Calculated properties

hydroxylated α-Al2O3(0001), with 15.3 bridging OH per nm², band of the O-H stretch of hydrogen-bonded OH bonded to two Al and Ru (the higher in wavenumber of 2 such; one mode per cell) at the reacting site after the step O-H* + RuCp2 → O-Ru(C5H5)* + CpH, 1.4 nm² cell by r2SCAN+rVV10 (remark: the product may have lower forms) → mean length of the bonds involved in the stretch 0.968 angstrom, axial component of the bond's Cartesian interatomic force constant 45.3 eV/Å², length of the H···O hydrogen bond 1.95 angstrom
vacant As site close to the coherent, pseudomorphic Al₀.₂₅Ga₀.₇₅As/GaAs(001) interface, 9.2 Å from interface 1 on the GaAs side, site with 4 Ga neighbors by r2SCAN meta-GGA (remark: one site in one model; the same calculation in HSE06 missed its lab check) → (+1/-1) charge transition level above the VBM of GaAs 0.45 eV